Computed values

compound & symmetry & case & functional & electronic density of states near the Fermi level (within about 0.2 eV) [states/eV per atom] \\
\hline
TaMoPt4 & Pmmm & on the lattice of VMoPt4 & DFT-PBEsol & 0.545 \\
Lu₆PtIn₂ & P6̄2m, #189 & - & DFT-r2SCAN & 1.043 \\